Simulation summary

Formula  Symmetry  Case  Method  Mean nearest-neighbour (NN) spacing [angstrom]  Slab thickness between the outermost nuclei [angstrom]  Closest atom–atom distance [angstrom]
In2S2Se  #15  (001) surface, thickness t = 14.9 Å  DFT-HSE06  2.553  12.37  2.446